(110)-oriented tetragonal HfNbC₂ surface in P4/mmm, 9.1 Å thick layer by r2SCAN meta-GGA -> surface energy 1.57 J/m²
(100)-oriented orthorhombic ordered Zr₀.₅Ti₀.₅Si surface in Pmn2₁, 3.7 Å thick layer by GGA-PBEsol -> density of states within about 0.2 eV of the Fermi level 0.736 states/eV per atom